* hydroxylated (-111) facet of m-HfO2 bearing 2.3 terminal and 2.3 bridging OH groups plus 2.3 adsorbed H2O per nm², Si atom (in Cl4Si2; bonded to Cl and Si, and to 2 O of the surface) of reacted Si2Cl6 (split into Cl4Si2 (on O) and 2 × Cl (on Hf)), coverage 0.76 × 10¹⁴ cm⁻²: PBEsol ΔSCF on r2SCAN+rVV10 geometries (remark: its lab check passed, but had no case like this; other products may be lower) Si 2p3/2 binding energy (referenced to the vacuum level of the adsorbate-free surface, calibrated to one measured line) 107.02 eV